First-principles data

formula	symmetry	case	functional	result
CaAuAgSiGe	C222_1, no. 20	-	r2SCAN	DOS near E_F (about ±0.4 eV) 0.280 states/eV per atom; highest zone-center phonon frequency of the computed cell 372.3 cm^-1; energy relative to the composition-weighted average of CaAuAgGe2 and CaAuAgSi2 in their I-4m2 forms -0.881 meV/atom
Cr2IrRh	P4/mmm	-	LDA	DOS near E_F (about ±0.4 eV) 1.067 states/eV per atom
Nb11Os	Immm, no. 71	at 3 GPa	HSE06	DOS near E_F (about ±0.4 eV) 0.880 states/eV per atom
ZrAgZn	P-6m2, no. 187	-	r2SCAN+SOC	DOS near E_F (about ±0.4 eV) 0.523 states/eV per atom